Relaxed structures from a DFT study of interstitial H at the threading mixed (a+c) dislocation in AlN (P63mc)

They can include metastable forms and reference structures, such as a clean host or a free molecule. Learned potentials proposed many of the starting structures, and made any amorphous part.

The defect in the dipole's cell (Al336HN336, charge -1), relaxed in r2SCAN:
673
Lattice="18.421 -18.8895 1.8583 18.7425 18.8895 -2.6399 0 0 9.9566" pbc="T T T"
N 16.718 11.746 -1.452
N 22.901 11.65 -1.53
Al 27.478 7.238 -1.391
N 19.842 11.694 -1.404
Al 25.935 9.85 -1.257
N 21.595 14.371 -1.25
Al 13.478 9.975 -1.201
N 18.55 14.416 -1.189
N 15.489 14.481 -1.179
Al 24.434 7.198 -1.074
Al 26.068 4.562 -1.042
Al 15.099 7.219 -1.019
Al 22.876 9.865 -0.989
Al 24.466 12.516 -1.003
Al 23.034 4.513 -0.85
Al 18.253 7.218 -0.891
Al 21.365 7.198 -0.91
Al 16.65 9.923 -0.941
Al 19.787 9.892 -0.881
Al 15.149 12.643 -0.882
N 20.423 17.1 -0.929
N 17.355 17.164 -0.876
Al 27.898 2.003 -0.808
Al 16.825 4.525 -0.812
Al 19.951 4.521 -0.78
Al 18.315 12.597 -0.759
Al 21.417 12.565 -0.799
Al 31.37 1.227 -0.66
Al 24.838 1.84 -0.697
Al 34.512 1.045 -0.602
Al 18.668 1.826 -0.595
Al 21.756 1.819 -0.623
Al 29.564 -0.558 -0.515
Al 17.089 15.34 -0.476
Al 20.125 15.286 -0.527
Al 26.632 -0.822 -0.444
N 31.921 4.732 -0.242
Al 18.945 18.021 -0.216
Al 28.582 -3.509 -0.081
Al 9.44 0.457 -0.073
Al 33.413 3.716 -0.064
N 7.089 4.407 -0.023
Al 6.557 0.779 0.063
Al 3.504 0.87 0.085
Al 13.171 -3.679 0.236
Al 30.302 -6.089 0.34
N 8.822 7.083 0.269
Al 5.427 3.536 0.391
N 28.964 4.663 0.355
N 10.386 9.886 0.379
N 10.368 4.266 0.462
N 27.433 7.251 0.491
N 8.722 -4.671 0.645
Al 8.617 3.433 0.594
N 11.958 7.114 0.618
N 25.894 9.879 0.629
Al 11.761 -6.375 0.717
Al 30.557 3.927 0.718
Al 7.184 6.201 0.681
N 13.51 9.955 0.721
N 7.172 -7.281 0.805
N 26.055 4.547 0.84
N 24.413 7.204 0.813
N 13.67 4.416 0.946
Al 29.014 6.407 0.924
N 15.118 7.203 0.894
N 22.851 9.885 0.904
N 24.414 12.558 0.885
Al 10.248 -9.023 0.989
Al 10.274 -3.878 1.012
N 23.041 4.503 1.043
Al 10.356 6.125 1.014
N 18.264 7.214 1.013
N 21.363 7.199 0.986
N 16.662 9.932 0.967
N 19.779 9.906 1.019
N 15.157 12.674 1.022
N 32.75 -1.484 1.065
N 27.934 1.941 1.08
N 16.845 4.503 1.096
N 19.967 4.509 1.12
Al 11.925 8.978 1.144
Al 27.468 9.003 1.059
N 18.29 12.625 1.145
N 21.378 12.596 1.098
Al 8.743 -6.42 1.216
N 5.838 -4.582 1.185
N 31.425 1.344 1.242
N 24.859 1.816 1.201
N 29.575 -0.588 1.344
N 34.527 1.07 1.306
N 12.493 1.616 1.319
N 15.595 1.77 1.3
N 18.687 1.807 1.307
N 21.775 1.803 1.277
Al 25.983 6.333 1.318
Al 13.493 11.8 1.306
Al 32.628 -3.272 1.362
N 26.65 -0.853 1.45
Al 27.636 3.734 1.398
Al 13.547 6.267 1.394
Al 15.061 9.038 1.441
Al 24.408 8.976 1.383
N 20.043 15.324 1.37
N 16.945 15.366 1.412
N 7.801 -1.973 1.508
N 20.499 -0.902 1.506
N 23.577 -0.901 1.476
Al 12.152 3.446 1.525
Al 22.927 6.3 1.545
N 4.745 -1.839 1.627
N 11.313 -1.331 1.631
N 14.339 -0.989 1.628
N 17.42 -0.911 1.553
Al 24.616 3.624 1.631
Al 16.704 6.325 1.585
Al 19.833 6.314 1.63
Al 18.215 9.017 1.585
Al 21.331 8.986 1.562
Al 22.913 11.646 1.56
Al 16.687 11.731 1.625
N 22.32 -14.391 1.715
N 19.211 -14.332 1.742
Al 7.395 -3.753 1.744
N 19.216 -3.608 1.733
N 22.302 -3.616 1.692
N 25.417 -3.596 1.721
Al 34.352 -0.733 1.736
Al 15.312 3.591 1.702
Al 21.543 3.611 1.739
Al 19.831 11.686 1.675
N 18.875 18.057 1.68
N 20.915 -6.317 1.849
N 28.624 -3.52 1.844
Al 31.327 -0.511 1.83
N 9.411 0.487 1.789
Al 26.468 0.981 1.84
Al 18.441 3.62 1.762
N 33.397 3.779 1.805
Al 21.562 14.353 1.835
Al 15.276 14.455 1.833
N 16.157 -14.263 1.909
N 20.923 -11.688 1.868
N 24.066 -11.746 1.912
N 22.53 -9.026 1.908
N 24.032 -6.33 1.861
N 16.157 -3.628 1.855
Al 23.36 0.915 1.908
Al 29.556 1.344 1.879
Al 18.475 14.393 1.894
Al 18.85 -17.962 1.984
N 17.831 -11.64 1.982
N 19.417 -8.99 1.95
N 25.67 -9.046 2.006
N 17.828 -6.302 1.952
N 27.177 -6.29 1.992
Al 4.419 -3.647 2.007
N 6.564 0.816 1.953
Al 14.118 0.841 2
N 3.519 0.896 1.984
Al 17.184 0.905 1.976
Al 20.268 0.91 1.953
N 16.338 -8.969 2.135
N 13.143 -3.755 2.102
Al 22.076 -1.8 2.147
Al 25.167 -1.771 2.135
Al 28.273 -1.679 2.118
Al 33.03 2.006 2.054
Al 20.381 17.078 2.146
Al 20.73 -15.294 2.23
N 14.768 -6.336 2.186
Al 18.997 -1.797 2.188
Al 11.17 0.526 2.173
Al 17.306 17.137 2.207
Al 17.667 -15.24 2.322
N 14.776 -11.584 2.263
N 30.388 -6.165 2.277
Al 20.783 -4.507 2.348
Al 23.888 -4.505 2.342
Al 15.933 -1.819 2.273
Al 9.485 -1.482 2.337
Al 6.354 -1.018 2.293
N 5.448 3.567 2.298
Al 22.463 -12.62 2.419
Al 17.721 -4.502 2.441
Al 27.047 -4.442 2.426
Al 12.891 -1.966 2.394
Al 3.266 -0.923 2.366
Al 19.367 -12.577 2.459
Al 20.968 -9.904 2.5
Al 24.086 -9.938 2.525
N 13.261 -8.968 2.461
Al 19.387 -7.199 2.511
Al 22.482 -7.217 2.46
Al 25.617 -7.211 2.535
N 8.634 3.437 2.486
N 30.431 3.684 2.485
Al 17.89 -9.876 2.621
N 11.709 -6.341 2.596
N 7.205 6.211 2.59
Al 16.311 -12.529 2.659
N 11.721 -11.591 2.69
Al 27.229 -9.959 2.697
Al 16.335 -7.197 2.692
Al 28.777 -7.137 2.74
Al 14.708 -4.549 2.652
Al 8.192 1.596 2.65
Al 5.113 1.741 2.668
Al 2.034 1.804 2.687
N 10.144 -3.66 2.782
Al 31.958 4.6 2.84
N 28.966 6.333 2.804
Al 14.838 -9.843 2.893
N 10.198 -8.996 2.871
Al 30.272 -4.359 2.905
N 10.411 6.119 2.937
N 27.424 8.966 2.941
Al 13.29 -7.207 3.019
Al 7.09 4.369 3.041
Al 13.306 -12.449 3.075
N 8.686 -6.363 3.095
Al 11.701 -4.556 3.111
N 32.194 -3.437 3.112
N 11.965 8.952 3.063
N 25.931 6.299 3.203
N 13.531 11.801 3.221
Al 11.782 -9.853 3.282
N 27.542 3.653 3.267
N 13.58 6.246 3.305
Al 8.788 7.07 3.33
N 24.371 8.959 3.271
N 12.135 3.452 3.418
N 22.887 6.278 3.439
N 15.086 9.032 3.353
Al 10.34 9.869 3.449
N 22.898 11.652 3.449
Al 10.259 -7.252 3.463
N 24.552 3.587 3.524
Al 10.408 4.295 3.546
Al 29.136 4.568 3.499
N 16.703 6.31 3.491
N 19.81 6.299 3.53
N 18.215 9.021 3.489
N 21.312 8.983 3.458
N 16.704 11.761 3.536
N 7.288 -3.666 3.609
N 34.243 -0.761 3.61
N 15.292 3.568 3.609
N 21.496 3.583 3.639
Al 27.496 7.212 3.586
N 19.834 11.702 3.575
N 31.318 -0.547 3.696
N 26.398 0.937 3.743
N 29.477 1.236 3.742
N 18.408 3.595 3.666
Al 11.939 7.129 3.68
Al 25.94 9.841 3.722
N 21.58 14.375 3.728
Al 8.84 -4.63 3.765
N 23.301 0.88 3.809
Al 13.479 9.965 3.786
N 18.507 14.428 3.789
N 15.343 14.542 3.753
N 18.865 -17.939 3.888
Al 7.22 -7.265 3.904
N 4.339 -3.599 3.897
N 14.091 0.804 3.895
N 17.147 0.87 3.875
N 20.22 0.878 3.854
N 33.014 2.042 3.922
Al 26.081 4.559 3.936
Al 24.439 7.196 3.904
N 22.026 -1.832 4.048
N 25.111 -1.807 4.036
N 28.208 -1.719 4.017
N 11.149 0.555 4.048
Al 13.646 4.461 4.007
Al 15.1 7.218 3.959
Al 16.644 9.931 4.035
Al 22.877 9.865 3.989
Al 24.466 12.514 3.975
N 20.406 17.107 4.046
N 20.746 -15.27 4.132
N 18.95 -1.832 4.086
Al 32.635 -1.678 4.131
Al 23.037 4.514 4.128
Al 18.252 7.221 4.087
Al 21.366 7.199 4.068
Al 19.785 9.896 4.096
Al 15.13 12.685 4.08
N 17.325 17.186 4.105
N 17.673 -15.214 4.217
N 20.736 -4.533 4.246
N 23.826 -4.535 4.244
N 15.888 -1.859 4.169
N 9.425 -1.375 4.237
N 6.292 -0.963 4.195
Al 27.879 1.989 4.194
Al 16.825 4.525 4.166
Al 19.952 4.522 4.198
Al 18.306 12.607 4.222
Al 21.413 12.568 4.179
N 22.471 -12.602 4.321
Al 5.844 -4.603 4.284
N 17.67 -4.533 4.333
N 26.92 -4.486 4.322
N 12.87 -2.023 4.273
N 3.201 -0.877 4.264
Al 31.341 1.282 4.289
Al 24.83 1.84 4.28
N 19.363 -12.56 4.355
N 20.956 -9.901 4.398
N 24.086 -9.942 4.431
N 19.354 -7.212 4.406
N 22.458 -7.232 4.362
N 25.599 -7.239 4.443
Al 29.572 -0.557 4.416
Al 34.465 1.001 4.385
Al 12.495 1.684 4.39
Al 15.579 1.801 4.375
Al 18.666 1.826 4.383
Al 21.752 1.82 4.355
Al 20.105 15.292 4.445
N 16.294 -12.509 4.544
N 17.864 -9.872 4.513
N 14.641 -4.587 4.535
Al 26.62 -0.821 4.522
N 8.139 1.66 4.541
Al 17.012 15.358 4.461
Al 17.382 -17.015 4.618
N 27.238 -9.994 4.612
N 16.285 -7.214 4.581
N 28.748 -7.24 4.649
N 29.918 -4.531 4.648
Al 7.745 -2.045 4.608
Al 17.404 -0.888 4.631
Al 20.478 -0.885 4.584
Al 23.552 -0.88 4.554
N 1.984 1.843 4.587
N 5.069 1.787 4.567
Al 4.707 -1.868 4.706
Al 11.283 -1.21 4.727
Al 14.326 -0.947 4.705
N 31.849 4.67 4.702
Al 19.243 -14.367 4.828
Al 22.338 -14.42 4.79
N 14.792 -9.859 4.779
Al 19.2 -3.593 4.813
Al 22.269 -3.601 4.768
Al 25.349 -3.58 4.789
Al 18.925 18.025 4.764
N 13.25 -12.497 4.946
Al 20.935 -11.701 4.948
N 13.229 -7.239 4.902
Al 20.905 -6.307 4.927
Al 24.01 -6.317 4.933
Al 16.155 -3.604 4.942
Al 28.442 -3.522 4.904
Al 9.438 0.456 4.906
Al 33.389 3.712 4.909
Al 16.206 -14.307 5.003
Al 24.059 -11.757 4.981
Al 19.425 -8.991 5.032
Al 22.523 -9.024 4.982
Al 17.831 -6.293 5.036
Al 27.145 -6.272 5.046
N 11.614 -4.638 4.978
Al 6.552 0.779 5.042
N 7.086 4.405 4.955
Al 17.86 -11.658 5.068
Al 25.649 -9.046 5.071
Al 3.495 0.869 5.064
N 11.734 -9.886 5.164
Al 16.359 -8.976 5.226
Al 13.169 -3.681 5.215
N 8.818 7.076 5.248
N 10.201 -7.288 5.342
Al 14.787 -6.321 5.282
Al 14.818 -11.629 5.367
Al 30.248 -6.2 5.353
Al 5.423 3.535 5.37
N 10.368 4.265 5.441
N 29.049 4.557 5.364
N 10.37 9.868 5.365
N 27.453 7.218 5.462
Al 13.302 -8.99 5.556
N 8.72 -4.675 5.624
Al 8.615 3.433 5.572
N 11.958 7.114 5.598
N 25.903 9.866 5.605
Al 11.761 -6.379 5.697
Al 7.18 6.198 5.66
N 13.513 9.966 5.704
Al 11.785 -11.637 5.797
N 7.173 -7.287 5.784
Al 30.621 3.682 5.844
N 26.073 4.533 5.818
N 24.422 7.196 5.792
N 13.67 4.416 5.924
Al 29.035 6.337 5.883
N 15.118 7.205 5.873
N 16.662 9.932 5.943
N 22.856 9.879 5.881
N 24.42 12.552 5.862
Al 10.253 -9.032 5.971
Al 10.273 -3.883 5.99
N 32.707 -1.601 6.028
N 23.045 4.502 6.021
Al 10.355 6.124 5.992
N 18.265 7.213 5.991
N 21.366 7.197 5.963
Al 27.477 8.978 6.03
N 19.782 9.902 5.996
N 15.175 12.727 6
N 31.23 1.809 6.066
N 27.933 1.895 6.086
N 16.845 4.504 6.074
N 19.968 4.509 6.098
Al 11.924 8.981 6.121
N 18.303 12.624 6.127
N 21.386 12.593 6.076
Al 8.744 -6.425 6.195
N 5.833 -4.583 6.163
N 24.85 1.815 6.179
N 29.567 -0.606 6.305
N 34.442 1.084 6.285
N 12.493 1.616 6.297
N 15.594 1.77 6.279
N 18.685 1.807 6.285
N 21.771 1.803 6.255
Al 25.995 6.321 6.295
Al 13.48 11.832 6.274
N 20.091 15.329 6.342
N 26.613 -0.846 6.42
Al 27.655 3.698 6.373
Al 13.548 6.267 6.373
Al 15.059 9.041 6.42
Al 24.414 8.969 6.36
N 17.076 15.386 6.364
N 17.325 -16.991 6.514
Al 32.37 -3.407 6.544
N 7.798 -1.974 6.486
N 17.417 -0.912 6.532
N 20.493 -0.902 6.484
N 23.563 -0.9 6.454
Al 12.151 3.447 6.503
Al 22.931 6.298 6.522
Al 21.334 8.983 6.54
Al 22.92 11.641 6.537
N 4.737 -1.837 6.605
N 11.312 -1.33 6.609
N 14.338 -0.99 6.606
Al 24.621 3.622 6.609
Al 16.704 6.325 6.563
Al 19.835 6.313 6.607
Al 18.217 9.016 6.562
Al 16.693 11.724 6.593
N 22.315 -14.394 6.694
N 19.201 -14.339 6.722
Al 7.393 -3.755 6.721
N 19.209 -3.609 6.711
N 22.283 -3.617 6.671
N 25.362 -3.6 6.698
Al 34.272 -0.742 6.674
Al 15.312 3.591 6.681
Al 18.441 3.62 6.74
Al 21.545 3.611 6.717
Al 19.84 11.678 6.653
N 18.916 18.068 6.661
N 20.919 -11.691 6.847
N 20.909 -6.319 6.828
N 24.019 -6.333 6.84
N 16.154 -3.629 6.834
N 28.41 -3.49 6.793
N 9.409 0.486 6.768
Al 26.45 0.978 6.825
Al 29.58 1.24 6.843
N 33.373 3.823 6.793
Al 21.59 14.35 6.812
N 16.145 -14.268 6.887
N 24.063 -11.75 6.89
N 19.413 -8.993 6.929
N 22.525 -9.03 6.886
N 17.823 -6.305 6.93
Al 31.139 -1.199 6.942
N 6.559 0.817 6.931
Al 20.265 0.91 6.932
Al 23.353 0.915 6.888
Al 18.551 14.393 6.861
Al 15.546 14.452 6.886
Al 18.834 -17.971 6.968
N 17.825 -11.644 6.959
N 25.664 -9.054 6.983
N 27.153 -6.294 6.966
Al 4.413 -3.647 6.983
Al 14.117 0.841 6.978
N 3.51 0.898 6.962
Al 17.183 0.905 6.954
Al 32.93 2.05 7.013
N 16.331 -8.976 7.114
N 13.142 -3.756 7.081
Al 22.067 -1.801 7.127
Al 25.142 -1.775 7.114
Al 28.195 -1.667 7.093
Al 20.409 17.078 7.124
Al 20.723 -15.297 7.209
N 14.76 -11.605 7.247
N 14.765 -6.339 7.165
Al 18.993 -1.798 7.167
Al 11.169 0.526 7.151
Al 17.359 17.149 7.168
Al 17.651 -15.251 7.299
N 30.307 -6.237 7.253
Al 20.773 -4.509 7.328
Al 23.858 -4.51 7.325
Al 15.931 -1.819 7.252
Al 9.485 -1.483 7.314
Al 6.352 -1.018 7.271
Al 3.258 -0.922 7.343
N 5.445 3.568 7.276
Al 19.361 -12.581 7.437
Al 22.459 -12.623 7.397
N 13.256 -8.975 7.439
Al 22.474 -7.222 7.438
Al 17.717 -4.504 7.42
Al 26.957 -4.454 7.42
Al 12.89 -1.967 7.372
Al 20.964 -9.907 7.478
Al 24.081 -9.943 7.503
Al 19.383 -7.202 7.489
Al 25.602 -7.22 7.507
Al 30.055 -4.314 7.489
N 8.632 3.438 7.464
Al 16.306 -12.535 7.639
Al 17.886 -9.88 7.599
N 11.709 -6.345 7.575
Al 14.706 -4.551 7.631
Al 8.19 1.597 7.629
Al 5.109 1.742 7.646
N 30.428 3.822 7.637
N 7.207 6.215 7.569
N 11.719 -11.606 7.67
Al 27.219 -9.97 7.68
Al 16.331 -7.202 7.67
Al 28.741 -7.165 7.733
Al 2.022 1.806 7.664
N 10.201 -9.004 7.85
N 10.146 -3.661 7.758
N 28.937 6.389 7.763
Al 14.829 -9.856 7.87
Al 31.963 4.687 7.851
N 10.411 6.122 7.915
N 27.416 8.982 7.916
Al 13.282 -12.509 8.037
Al 13.288 -7.213 7.997
Al 7.09 4.372 8.019
N 11.966 8.961 8.037
N 8.689 -6.368 8.072
Al 11.702 -4.558 8.089
N 27.524 3.656 8.239
N 25.927 6.302 8.184
N 24.371 8.96 8.249
N 13.546 11.819 8.19
Al 11.782 -9.869 8.263
N 13.579 6.249 8.283
Al 8.792 7.079 8.31
N 15.087 9.035 8.331
Al 10.261 -7.259 8.441
N 32.684 -3.195 8.448
N 12.135 3.454 8.396
N 22.885 6.277 8.417
N 21.314 8.98 8.436
Al 10.355 9.897 8.427
N 24.547 3.584 8.502
Al 10.408 4.298 8.524
Al 29.06 4.655 8.457
N 16.702 6.31 8.469
N 19.81 6.298 8.508
N 18.219 9.016 8.466
N 7.296 -3.668 8.585
N 34.347 -0.673 8.565
N 15.292 3.569 8.587
N 18.408 3.595 8.644
N 21.495 3.581 8.617
Al 8.845 -4.633 8.741
N 31.323 -0.6 8.672
N 26.412 0.936 8.726
N 29.523 1.236 8.741
Al 11.939 7.135 8.657
H 31.8 -3.573 8.843
N 20.223 0.878 8.833
N 23.308 0.878 8.79
N 18.839 -17.935 8.869
Al 7.226 -7.274 8.88
N 4.358 -3.601 8.873
N 14.092 0.805 8.873
N 17.148 0.871 8.853
N 32.998 2.043 8.909
N 22.032 -1.832 9.028
N 25.125 -1.807 9.017
N 28.223 -1.709 8.992
N 11.151 0.556 9.025
Al 13.646 4.463 8.985
N 20.74 -15.269 9.11
N 15.89 -1.858 9.147
N 18.953 -1.831 9.065
N 17.659 -15.212 9.191
N 20.745 -4.532 9.226
N 23.852 -4.531 9.23
Al 32.815 -1.483 9.164
N 9.429 -1.377 9.215
N 6.3 -0.963 9.172
N 3.219 -0.875 9.242
N 19.362 -12.559 9.332
N 22.471 -12.601 9.299
N 22.462 -7.229 9.341
Al 5.856 -4.608 9.261
N 17.675 -4.53 9.312
N 26.997 -4.474 9.332
N 12.872 -2.021 9.25
N 20.957 -9.9 9.377
N 24.089 -9.939 9.41
N 19.357 -7.209 9.384
N 25.608 -7.232 9.42
N 30.158 -4.383 9.441
Al 12.496 1.685 9.367
Al 15.58 1.801 9.353
N 16.297 -12.499 9.525
N 17.867 -9.868 9.491
N 14.644 -4.584 9.513
Al 23.56 -0.882 9.534
N 8.142 1.661 9.519
N 5.075 1.788 9.544
Al 17.342 -17.015 9.585
N 27.245 -9.979 9.595
N 16.289 -7.208 9.558
N 28.776 -7.182 9.649
Al 7.75 -2.048 9.585
Al 17.406 -0.887 9.61
Al 20.482 -0.885 9.563
N 1.996 1.848 9.563
Al 22.283 -3.6 9.748
Al 4.719 -1.87 9.683
Al 11.285 -1.21 9.705
Al 14.328 -0.946 9.682
Al 19.236 -14.367 9.803
Al 22.336 -14.419 9.768
N 14.797 -9.841 9.754
Al 19.205 -3.591 9.792
Al 25.389 -3.576 9.777
N 13.254 -12.449 9.916
Al 20.935 -11.701 9.926
N 13.231 -7.232 9.88
Al 20.909 -6.305 9.906
Al 24.016 -6.316 9.913
Al 16.158 -3.602 9.92
Al 16.201 -14.296 9.98
Al 24.06 -11.755 9.96
Al 17.864 -11.653 10.047
Al 19.428 -8.988 10.011
Al 22.525 -9.023 9.962
Al 17.834 -6.29 10.014
Al 27.149 -6.268 10.04
N 11.615 -4.634 9.956
N 11.733 -9.867 10.144
Al 25.651 -9.041 10.053
Al 16.364 -8.968 10.202
Al 14.825 -11.605 10.334
N 10.2 -7.28 10.32
Al 14.79 -6.318 10.259
Al 13.304 -8.981 10.533
Al 11.774 -11.618 10.763
N 17.349 -16.965 11.483
